{"formula": "elementary step Ru(cyclo[CH2CHCHCHCHCH])(CO)3(ads) → Ru(CO)3(ads) + cyclo[CH2CHCHCHCHCH](ads) on the Ru(0001) surface", "xc": "harmonic transition-state theory on RPBE//rev-vdW-DF2", "remark": "the saddle is mainly another motion than the bond's breaking", "log10 kf(200 °C) in s⁻¹": 13.0, "log10 kf(300 °C) in s⁻¹": 13.1, "log10 kf(400 °C) in s⁻¹": 13.1, "common logarithm of the rate constant of the back reaction in s⁻¹ per site, at 300 °C and unit coverages": 4.1}
{"formula": "reaction Mo(C6H6)2* + O* → Mo(C6H6)* + cyclo[CH(O)CHCHCHCHCH]* on Mo(321)", "xc": "harmonic transition-state theory on RPBE//rev-vdW-DF2", "remark": "a much lower path may exist; only an estimate, as no saddle converged", "log10 of the forward rate constant in s⁻¹ at 200 °C, per site at unit coverages": -11.1, "log10 of the forward rate constant in s⁻¹ at 300 °C, per site at unit coverages": -6.9, "log10 of the forward rate constant in s⁻¹ at 400 °C, per site at unit coverages": -3.9, "common logarithm of the rate constant of the back reaction in s⁻¹ per site, at 300 °C and unit coverages": -2.8}
{"formula": "elementary step CH3NC(CH3)(O)NCH3* + * → CH3NC(CH3)O* + CH3N* on Rh(111)", "xc": "harmonic transition-state theory on r2SCAN+rVV10//rev-vdW-DF2", "remark": "the same calculation in rev-vdW-DF2 missed its lab check on barriers; the slab's lower magnetic state isn't used", "log10 kf(200 °C) in s⁻¹": 11.1, "log10 kf(300 °C) in s⁻¹": 11.6, "log10 kf(400 °C) in s⁻¹": 11.9, "common logarithm of the rate constant of the back reaction in s⁻¹ per site, at 300 °C and unit coverages": -5.7}